Computed values

Crystal & Case & Theory & Remark & Result \\
\hline
H-terminated Ge(110) (one H per surface Ge atom) & etch step (*Ge)(*GeH)2GeBr + HBr(g) → (*GeH)2GeBr2 + *GeH (HBr breaking the Ge-Ge back bond), 1.36 nm² supercell & r2SCAN+rVV10 & - & change in the cell's outward dipole (at the transition state, from the surface before the step) -0.02 e Å; Hirshfeld charge of the reacting Br atom (at the transition state) 0.12 e; Hirshfeld charge of the reacting H atom (at the transition state) 0.05 e; change in the cell's outward dipole (with the products adsorbed, from the surface before the step) -0.20 e Å \\
H-terminated Si(100)-(2×1) (one H per dimer atom) & etch step (*Si)2(*SiH)Si• + CHF3(g) → (*Si)2(*SiH)SiF + CHF2(g) (the dangling bond taking F from CHF3), 1.18 nm² supercell & r2SCAN+rVV10 & - & change in the cell's outward dipole (at the transition state, from the surface before the step) 0.25 e Å; Hirshfeld charge of the reacting Si atom (at the transition state) 0.08 e; Hirshfeld charge of the reacting C atom (at the transition state) 0.24 e; Hirshfeld charge of the reacting F atom (at the transition state) -0.16 e; change in the cell's outward dipole (after the step, with any gaseous product gone, from the surface before the step) -0.12 e Å \\
NH₂/NH-terminated β-Si₃N₄(0001) (6.0 NH₂/nm², 6.0 NH/nm²) & etch step (*N)2(*NH)SiCl + H2O(g) → (*N)2(*NH)Si(OH) + HCl(g) (H2O replacing Cl), 1.50 nm² supercell & r2SCAN+rVV10 & - & change in the cell's outward dipole (after the step, with any gaseous product gone, from the surface before the step) 0.13 e Å \\
hydroxylated α-cristobalite SiO₂(101) (single silanols, 4.9 OH/nm²) & reaction Ga-O-H* + GaMe3 → Ga-O-GaMe2* + CH4 (next cycle's ligand exchange; following O-H* + GaMe3 → O-GaMe2* + CH4 and then O-GaMe2* + H2O → O-GaMe(OH)* + CH4 and then O-GaMe(OH)* + H2O → O-Ga(OH)2* + CH4; the grafted Ga is bonded to one O and one OH of the surface), 1.63 nm² surface cell & r2SCAN+rVV10 & the starting surface has a lower form & change in the cell's outward dipole (after the step, with any gaseous product gone, from the surface before the step) 0.02 e Å \\